Calculations on an interstitial N atom (N$_{\mathrm{i}}$) in diamond cubic Si (charge state q = 0, spin S = 1/2) with DFT (r2SCAN) yield an on-site IFC of N (softest axis) of 3.7 eV/Å², an intermediate principal value of the onsite force-constant tensor Φ$_{ii}$ of the nitrogen atom of 24.4 eV/Å² and a largest eigenvalue of the on-site force-constant matrix of N of 31.6 eV/Å². With DFT (PBEsol), we obtain for N replacing O (N$_{\mathrm{O}}$) in magnesium oxide MgO (space group Fm-3m, #225) (charge state +1, 2 unpaired electrons) (remark: sensitive to a small gap between the defect's levels; one k-point may split these falsely by several percent) an on-site IFC of N (softest axis) of 8.0 eV/Å², an intermediate principal value of the onsite force-constant tensor Φ$_{ii}$ of the nitrogen atom of 8.8 eV/Å² and a largest eigenvalue of the on-site force-constant matrix of N of 10.7 eV/Å². Calculations on N replacing O (N$_{\mathrm{O}}$) in cubic In$_2$O$_3$ (+3 charge state with 2 unpaired electrons, N displaced from the lattice site on relaxation) with hybrid DFT (HSE06) (remark: rough, as an atom is too loosely held to be harmonic) yield an on-site IFC of N (softest axis) of 2.4 eV/Å², an intermediate principal value of the onsite force-constant tensor Φ$_{ii}$ of the nitrogen atom of 5.5 eV/Å² and a largest eigenvalue of the on-site force-constant matrix of N of 60.6 eV/Å². Calculations on N replacing As (N$_{\mathrm{As}}$) in cubic BAs (space group F-43m, #216) (spin-1/2 defect with net charge -1, N in an off-center position) with DFT (PBEsol) (remark: from a small supercell, whose images affect the defect strongly) yield an on-site IFC of N (softest axis) of 8.3 eV/Å², an intermediate principal value of the onsite force-constant tensor Φ$_{ii}$ of the nitrogen atom of 25.5 eV/Å² and a largest eigenvalue of the on-site force-constant matrix of N of 25.5 eV/Å². Calculations on N on P's site in zinc-blende InP (space group F-43m) (neutral) with hybrid DFT (HSE06) yield a N self-force constant (same in all directions) of 11.0 eV/Å². Calculations on substitutional N (N$_{\mathrm{C}}$) in C (space group Fd-3m, #227) (charge state q = 0, spin S = 1/2) with DFT (r2SCAN) yield an on-site IFC of N (softest axis) of 29.0 eV/Å², an intermediate principal value of the onsite force-constant tensor Φ$_{ii}$ of the nitrogen atom of 46.1 eV/Å² and a largest eigenvalue of the on-site force-constant matrix of N of 46.1 eV/Å². With hybrid DFT (HSE06), we obtain for N replacing O (N$_{\mathrm{O}}$) in wurtzite ZnO (space group P6$_3$mc, #186) (defect charge of -1) an on-site IFC of N (softest axis) of 17.9 eV/Å², an intermediate principal value of the onsite force-constant tensor Φ$_{ii}$ of the nitrogen atom of 19.4 eV/Å² and a largest eigenvalue of the on-site force-constant matrix of N of 19.4 eV/Å². With DFT (PBEsol), we obtain for N on O's site in wurtzite BeO (space group P63mc) (neutral, 1 unpaired electron) an on-site IFC of N (softest axis) of 14.5 eV/Å², an intermediate principal value of the onsite force-constant tensor Φ$_{ii}$ of the nitrogen atom of 20.8 eV/Å² and a largest eigenvalue of the on-site force-constant matrix of N of 20.8 eV/Å². With DFT (r2SCAN), we obtain for N on O's site in ZnInGaO4 (space group R3m) (ordered model, (3 Ga + 1 Zn)-coordinated O site, charge -1) an on-site IFC of N (softest axis) of 6.9 eV/Å², an intermediate principal value of the onsite force-constant tensor Φ$_{ii}$ of the nitrogen atom of 27.1 eV/Å² and a largest eigenvalue of the on-site force-constant matrix of N of 27.1 eV/Å². Calculations on N replacing O (N$_{\mathrm{O}}$) in monoclinic HfO$_2$ (O_3c site, charge state q = -1) with DFT (PBEsol) yield an on-site IFC of N (softest axis) of 4.8 eV/Å², an intermediate principal value of the onsite force-constant tensor Φ$_{ii}$ of the nitrogen atom of 19.6 eV/Å² and a largest eigenvalue of the on-site force-constant matrix of N of 36.4 eV/Å². Calculations on interstitial N in α-Al2O3 (space group R-3c) (charge -3) with DFT (PBEsol) yield an on-site IFC of N (softest axis) of 14.9 eV/Å², an intermediate principal value of the onsite force-constant tensor Φ$_{ii}$ of the nitrogen atom of 25.7 eV/Å² and a largest eigenvalue of the on-site force-constant matrix of N of 33.5 eV/Å².